{"compound": "CoCs2KO3", "space_group": "P21/c", "method": "PBE+U", "total magnetic moment per atom [Bohr magnetons per atom]": 0.00}
{"compound": "AgSr2CBr", "space_group": "P4/mmm", "method": "PBEsol", "remark": "doubtful: it includes the strain energy of another functional's geometry", "formation energy from the elements [eV/atom]": -0.42}
{"compound": "N3SiZr2", "space_group": "P-3m1", "method": "PBEsol", "bulk modulus [GPa]": 243}
{"compound": "C2HfW3", "space_group": "P63/mmc", "system": "-1% biaxial strain in the (0001) plane", "method": "PBEsol", "strain component in the direction normal to (0001) [%]": 0.975}
{"compound": "Al2CoRu", "space_group": "Fm-3m", "method": "PBEsol", "average volume per atom [Å3/atom]": 12.4}
{"compound": "GaIn2Sb3", "space_group": "Imm2", "method": "LDA", "formation energy from the elements [eV/atom]": -0.12}
{"compound": "Hf3Al3C5", "space_group": "P63/mmc", "system": "at 6 GPa", "method": "PBE", "average DOS within approximately ±0.4 eV of the Fermi level [states/eV per atom]": 0.081}
{"compound": "gamma-N3Nb4", "space_group": "I4/mmm", "method": "PW91", "average DOS within approximately ±0.2 eV of the Fermi level [states/eV per atom]": 0.397}
{"compound": "La2TiO5", "space_group": "Pnma", "system": "-1% biaxial strain in the (010) plane", "method": "r2SCAN0", "calculated min. direct gap [eV]": 6.394}
{"compound": "ordered TiSi0.5Ge0.5", "space_group": "C2/m", "system": "-1% biaxial strain in the (001) plane", "method": "PBEsol", "softest optical mode frequency at q = 0 (negative if unstable) [cm⁻¹]": 55.36}
{"compound": "Al2LaLuO6", "space_group": "R3", "method": "optB88-vdW", "calculated min. direct gap [eV]": 5.373}
{"compound": "Ni2InAs", "space_group": "Pmn21", "method": "PBE", "density of states at the Fermi level [states/eV per atom]": 0.371}